According to DFT (r2SCAN), rhombohedral CaLa₂SnO₆ in R3̄, no. 148 has a net moment of 0.0 μB per atom. According to HSE06+D3, As4S3 in Pnma has a net moment of 0.0 μB per atom. At the r2SCAN+rVV10 level, tetragonal LiAsTeO₆ in P4̄2₁m, no. 113 shows a net moment of 0.0 μB per atom. At the vdW-DF-cx level, hexagonal Nb₃WSe₈ in P6₃/mmc, no. 194 shows a net moment of 0.0 μB per atom.